Simulation summary

With TASK, we obtain for the Ir2Ba(001) surface (#212) (film 5.0 angstroms in thickness) an electron affinity of 2.6 eV.